Calculated properties

surface-fluorinated monoclinic ZrO2(-111) (F coverage: 18.0 atoms/nm²), reaction Zr(acac)4* → Zr vacancy + Zr(acac)4(g) at a top Zr atom (originally bonded to 6 F; already out on the surface, 6.4 Å from its lattice site), with surface reconstruction, 1.33 nm² surface cell; ωB97M-V//r2SCAN+rVV10 (remark: not checked against measurements; a state may be metastable; crowded by its periodic images; the surface has many rebuilt forms, and lower ones may exist; the surface is metastable, as it has a lower form); desorption energy of the etch product: 3.83 eV
bixbyite indium sesquioxide (Ia-3, cubic), C–H defect pair (C_{O}–H_{i}), total magnetic moment 0 μB for q = +3 and 1 μB for q = +2, metastable configuration at q = +3; HSE (remark: it has rearranged away from the named sites; one charge is never the lowest (negative U); such energies were too low in their lab check); vertical photoionization energy (electron release from charge +2): 2.46 eV
wurtzite gallium mononitride (P63mc, hexagonal), B–Fe defect pair (BGa–FeGa), charge 0, spin 5/2, about C1 symmetry, nucleus: Fe with 4 N at 1.95 to 2.02 Å, part of the defect and with the most spin; DD-PBE0 on HSE06 geometries; net spin on the atom (in its Voronoi cell): 4.070 electrons
amorphous InGaZnO4 with a surface OH density of 6.9 nm⁻², C atom (in C6H16HfN2; bonded to 2 H, N and C; one of 2 alike) of the adsorbed product of the step O-H* + O-Hf(NEtMe)3* → (O)2Hf(NEtMe)2* + HNEtMe (earlier: Hf(NEtMe)4 binds at O-H and loses NEtMe as HNEtMe), coverage = 0.86/nm2; r2SCAN ΔSCF on r2SCAN+rVV10 geometries (remark: not checked against measurements; one small patch, and a learned potential made the glass; the surface is metastable, as it has a lower form; the product may have lower forms); core-level C 1s binding-energy shift (relative to C bonded to 2 H, N and C in gaseous Hf(NEtMe)4): -0.22 eV; initial-state part of the C 1s shift (relative to C bonded to 2 H, N and C in gaseous Hf(NEtMe)4): 0.74 eV; final-state (screening) part of the C 1s shift (relative to C bonded to 2 H, N and C in gaseous Hf(NEtMe)4): -0.96 eV
gaseous Cr(C4H7)(C5H5)(CO)2 (C4H7 has SMILES C=C([CH2-])C), from the crystal with space group P21/c, Z = 4 per primitive cell; rev-vdW-DF2; dipole moment: 4.51 D; lowest harmonic wavenumber: 28 cm-1; mean Cr-C bond length: 2.121 Å
non-crystalline In-Ga oxide of metal composition In:Ga = 1:2, O atom (bonded to 3 Ga at 1.82 to 2.15 Å), melt-quench model no. 6, without defects; HSE06 on r2SCAN geometries (remark: such values missed their lab check; a learned potential made the glass); quadrupole coupling C_Q of ¹⁷O: 5.88 MHz
2H-MoS2 (P63/mmc) with 6.25% of the S atoms replaced by F (2.3×10²¹ cm⁻³), bulk van der Waals crystal, ordered neutral dopants, lattice fixed at undoped-host r2SCAN+rVV10 values, m (Cs) site, without spin-orbit coupling; r2SCAN on r2SCAN+rVV10 geometries (remark: not checked against measurements; another form is close in energy, and other methods may prefer it; other states lie between the host-like edges); calculated change in the band gap on doping (between the host-like band edges): 0.045 eV
single Ru adatom on clean Ge(100)-p(2×2) with buckled dimers, allowing chemical reaction with the surface; GGA-PBEsol (remark: the same calculation in r2SCAN+rVV10 missed its lab check; an atom lies within the surface; it reacts with the surface, and a lower structure may well be missing); binding energy against the free atom (positive if bound): 7.75 eV
wurtzite GaN with Zn on 8.33% of the cation sites and Hf on 8.33% of the cation sites, (0001) film at -2% biaxial strain, one quasi-random Ga40Zn4Hf4N48 cell, uniform polarization reversal through the layered hexagonal structure; r2SCAN+rVV10; mean travel of the anions relative to the cations: 1.330 Å; effective charge of an anion over its travel: -2.91 e
non-crystalline In-Zn oxide of metal composition In:Zn = 1:1, O atom (of a hydroxyl; neighbours In at 2.12 Å (which has 6 O), In at 2.18 Å (6 O); H at 1.007 Å; 1.01 Å from the defect) at interstitial H (charge -1; as a hydroxyl; nearest metals In at 2.5 Å, In at 2.7 Å, In at 2.8 Å, In at 2.8 Å and In at 3.1 Å); r²SCAN (remark: not checked against measurements; a learned potential made the glass; it may ionize in a larger cell; metals trap two of the electrons, and in HSE06 such forms are almost never as stable as charge +1; without the cell's charged background, about 0.2 eV higher per unit of positive charge; with the core hole its sign may differ); initial-state O 1s binding-energy shift (relative to its element's mean in the defect-free film): 0.42 eV; initial-state O 1s binding-energy shift (relative to the same atom without the defect): 0.09 eV
H-precovered Mo(321) (10.8 H per nm²) with adsorbed Mo(CO)6, A = 1.67 nm²; RPBE//rev-vdW-DF2 (remark: the same calculation in rev-vdW-DF2 missed its lab check on clean surfaces; it may split as it lands); adsorption energy (negative if bound): -0.46 eV
beryllium-doped SiGe (F-43m) with a dopant concentration of 3.7×10²⁰ atoms/cm³ (1.56% of the germanium replaced), ordered-alloy model without spin-orbit coupling, periodic arrangement of neutral dopant atoms, undoped bulk r2SCAN cell dimensions; TASK on r2SCAN geometries (remark: the same calculation in HSE06 missed its lab check); calculated change in the band gap on doping (between the host-like band edges): -0.080 eV
oxygen vacancy near the a-Y2O3/a-SiO2 interface, layer: amorphous SiO2, distance from interface 1: 5.6 Å, bonded atoms: 2 Si; HSE (remark: one site in one model; a metastable level; includes a wider rearrangement of the stack; an unsure charge correction; this method missed its lab check); transition level above valence band of amorphous Y2O3 (+2/+1): 2.70 eV; transition level below conduction band of amorphous Y2O3 (+2/+1): 2.46 eV; transition level above valence band of amorphous SiO2 (+2/+1): 4.12 eV; transition level below conduction band of amorphous SiO2 (+2/+1): 3.35 eV
gaseous GeEt, name: ethylgermanium; binary-encounter-Bethe (BEB) theory on Hartree-Fock orbitals with an ωB97M-V threshold (remark: this method missed its lab check); peak total electron-impact ionization cross section: 10.0 Å²
Ru substituting for Al at the Σ9 (221)[1-10] symmetric tilt grain boundary in CsCl-type NiAl, 4.06 solute atoms per nm²; LAK + Landauer transport (remark: the same calculation in r2SCAN missed its lab check on pure metals' clean boundaries; a lower structure may exist; may not be converged); specific resistance added to the clean boundary's: 0.38 fΩ m²; specific resistance: 1.56 fΩ m²; mean electron reflection probability: 62.3 %; Landauer conductance per area: 0.3988 ×10¹⁵ S/m²
bare Ni(111), reaction H2O → OH* + H* (dissociative adsorption), 0.83 nm² cell; r2SCAN+rVV10; H-O distance at the transition state (a bond that the reaction breaks): 1.52 Å; lower bound on the transition state's imaginary frequency: 917 cm-1